First-principles data

cubic RuCoGaGe (F$\bar{4}$3m), Ga-site Sn, 1 in 8 / r²SCAN (remark: doubtful) / ΔE$_{sub}$: 1.6 eV
tetragonal Ag$_2$ZnGeTe$_4$ (I$\bar{4}$2m), Te-site I, 1 in 16 / DFT-LDA (remark: doubtful: it includes the strain energy of another functional's geometry) / ΔE$_{sub}$: -0.5 eV
Cu2HgSnTe4 (I-42m), S substituting for Te, 1 in 16 / r²SCAN+D3(BJ) / ΔE$_{sub}$: -0.3 eV
SnGeSi3 (R-3m), Sb substituting for Sn, 1 in 6 / r²SCAN / ΔE$_{sub}$: 0.6 eV